Q: What does rev-vdW-DF2 give for an ordered monolayer of the thiol C10H5F17S (R-SH → RS* + H*, R = 1H,1H,2H,2H-perfluorodecyl, H* on a surface anion) on bare rutile SnO2(110) (1.86 molecules per nm², 2 per cell) (remark: this kind of calculation missed its lab check; sensitive to the slab's thickness; such tilts were far too large)?
A: The mean tilt of the tails from the surface normal is 63 degrees.

Q: What does rev-vdW-DF2 give for an ordered monolayer of the silanetriol C6H7F9O3Si (O-H* + R-Si(OH)3 → O-Si(OH)2R* + H2O, R = 1H,1H,2H,2H-perfluorohexyl) on hydroxylated α-Al2O3(0001), with 15.3 bridging OH per nm² (3.41 molecules per nm², 2 per cell) (remark: this kind of calculation missed its lab check; such tilts were far too large; the silanes aren't cross-linked)?
A: The mean tilt of the tails from the surface normal is 27 degrees.